Calculations on tetrakis(dimethylamido)zirconium adsorbed on a full inhibitor layer of (dimethylamino)trimethylsilane (bound by SiMe3(NMe2) + H* → SiC3H9* + C2H7N; 3.0 per nm²), less one molecule per cell, on hydroxylated monoclinic ZrO2(-111), with 4.5 bridging OH per nm² (1.33 nm² cell) with ωB97M-V//r2SCAN+rVV10 (remark: not checked against measurements; includes a rearrangement of the surface) yield an E_ads of the molecule (negative = bound) of -1.48 eV.
Calculations on MoOF4 adsorbed on a full inhibitor layer of aniline (bound by aniline + OH* → C6H6N* + H2O; 4.5 per nm²), less one molecule per cell, on amorphous Al₂O₃ surface with an OH density of 7.2 nm⁻² (1.11 nm² cell) with optB88-vdW//r2SCAN+rVV10 (remark: not checked against measurements; one patch of a glass that a learned potential made; the adsorbed precursor has a lower state, perhaps behind a barrier; the slab has a lower form) yield an E_ads of the molecule (negative = bound) of -1.21 eV.
With rev-vdW-DF2//r2SCAN+rVV10, we obtain for bis(cyclopentadienyl)cobalt adsorbed on Cu₂O(100) with 5.6×10¹⁴ cm⁻² bridging OH (copper native oxide model) (1.43 nm² cell) (remark: not checked against measurements) an E_ads of the molecule (negative = bound) of -0.61 eV.
With rev-vdW-DF2//r2SCAN+rVV10, we obtain for MoO2Cl2 adsorbed on a full inhibitor layer of trimethoxy(propyl)silane (bound by Si(nPr)(OMe)3 + H* → SiC5H13O2* + CH4O; 1.6 per nm²) on amorphous Ta₂O₅ surface with an OH density of 4.7 nm⁻² (1.27 nm² cell) (remark: not checked against measurements; one patch of a glass that a learned potential made; the slab has a lower form) an E_ads of the molecule (negative = bound) of -0.81 eV.
With rev-vdW-DF2//r2SCAN+rVV10, we obtain for MoO2Cl2 adsorbed on a full inhibitor layer of acetylacetone (enol) (bound by Hacac → C5H7O2* + ½ H2; 2.7 per nm²) on clean copper (111) surface (1.48 nm² cell) (remark: not checked against measurements; the adsorbed precursor is ionized, so this holds only at about one per cell) an E_ads of the molecule (negative = bound) of -0.56 eV.
Calculations on H2 adsorbed on amorphous MoO3 with 4.1 OH per nm² (a model of molybdenum's native oxide), carrying the product of Mo(CO)6 → Mo(CO)5* + CO (1.46 nm² cell) with HSE06-D3(BJ)//r2SCAN+rVV10 (remark: not checked against measurements; one patch of a glass that a learned potential made; the precursor's own reaction is doubtful) yield an E_ads of the molecule (negative = bound) of -0.18 eV.
With r2SCAN+rVV10, we obtain for H2O adsorbed on a full inhibitor layer of methanesulfonic acid (bound by MeSO3H → CH3SO3* + ½ H2; 6.1 per nm²) on clean tungsten (110) surface (1.48 nm² cell) (remark: this method missed its lab check on layers' densities and losses; includes a rearrangement of the surface) an E_ads of the molecule (negative = bound) of -1.36 eV.
With ωB97M-V//r2SCAN+rVV10, we obtain for 3-hexyne adsorbed on a-Si₃N₄ surface bearing 4.3 NH₂ groups and 4.3 NH groups per nm² (1.16 nm² cell) (remark: not checked against measurements; one patch of a glass that a learned potential made; the slab has a lower form) an E_ads of the molecule (negative = bound) of -0.82 eV.
Calculations on HfCl4 adsorbed on a full inhibitor layer of trimethoxy(propyl)silane (bound by Si(nPr)(OMe)3 + H* → SiC5H13O2* + CH4O; 2.5 per nm²) on amorphous HfO₂ surface with an OH density of 6.7 nm⁻² (1.19 nm² cell) with rev-vdW-DF2//r2SCAN+rVV10 (remark: not checked against measurements; includes a rearrangement of the surface; it binds more strongly between the inhibitors; one patch of a glass that a learned potential made) yield an E_ads of the molecule (negative = bound) of -0.86 eV.
Calculations on tricarbonyl(trimethylenemethane)ruthenium adsorbed on a full inhibitor layer of 3-hexyne (bound by hexyne → C6H9* + ½ H2; 3.2 per nm²) on bare Ru(0001) (1.57 nm² cell) with r2SCAN+rVV10 (remark: not checked against measurements) yield an E_ads of the molecule (negative = bound) of -0.45 eV.
With HSE06-D3(BJ)//r2SCAN+rVV10, we obtain for (2,4-dimethylpentadienyl)(ethylcyclopentadienyl)ruthenium adsorbed on a full inhibitor layer of butylphosphonic acid (bound by BuPO3H2 + OH* → PC4H10O3* + H2O; 3.4 per nm²) on amorphous SiO₂ surface with an OH density of 4.1 nm⁻² (1.45 nm² cell) (remark: not checked against measurements; one patch of a glass that a learned potential made; the slab has a lower form) an E_ads of the molecule (negative = bound) of -0.86 eV.
With optB88-vdW//r2SCAN+rVV10, we obtain for B2H6 adsorbed on amorphous Si₂N₂O substrate exposing 1.7 NH₂, 3.4 OH and 3.4 NH sites per square nanometer (1.18 nm² cell) (remark: not checked against measurements; one patch of a glass that a learned potential made; the slab has a lower form) an E_ads of the molecule (negative = bound) of -0.45 eV.
With RPBE//r2SCAN+rVV10, we obtain for H2 adsorbed on a full inhibitor layer of (dimethylamino)trimethylsilane (bound by SiMe3(NMe2) → SiC5H14N* + ½ H2; 1.8 per nm²) on bare Pt(111) (1.67 nm² cell) (remark: r2SCAN+rVV10 missed its lab check on layers' densities and losses) an E_ads of the molecule (negative = bound) of 0.17 eV.
Calculations on H2O adsorbed on a full inhibitor layer of bis(dimethylamino)dimethylsilane (bound by SiMe2(NMe2)2 → SiC6H17N2* + ½ H2; 2.0 per nm²) on clean molybdenum (110) surface (1.54 nm² cell) with optB88-vdW//r2SCAN+rVV10 (remark: r2SCAN+rVV10 missed its lab check on layers' densities and losses; includes a rearrangement of the surface) yield an E_ads of the molecule (negative = bound) of -0.24 eV.
Calculations on MoCl5 adsorbed on amorphous TiO₂ surface with an OH density of 4.1 nm⁻² (1.46 nm² cell) with rev-vdW-DF2//r2SCAN+rVV10 (remark: not checked against measurements; includes a surface proton's move; one patch of a glass that a learned potential made) yield an E_ads of the molecule (negative = bound) of -1.21 eV.
With rev-vdW-DF2//r2SCAN+rVV10, we obtain for dichlorobis(cyclopentadienyl)hafnium adsorbed on TiN(111) capped by 1 ML O in the next-layer N positions, with one in three O bearing H (0.93 nm² cell) (remark: not checked against measurements) an E_ads of the molecule (negative = bound) of -0.94 eV.
Calculations on MoO2Cl2 adsorbed on a full inhibitor layer of butanethiol (bound by BuSH + OH* → C4H9S* + H2O; 5.2 per nm²) on amorphous InGaZnO₄ surface with an OH density of 6.9 nm⁻² (1.16 nm² cell) with r2SCAN+rVV10 (remark: not checked against measurements; one patch of a glass that a learned potential made; the slab has a lower form) yield an E_ads of the molecule (negative = bound) of -0.44 eV.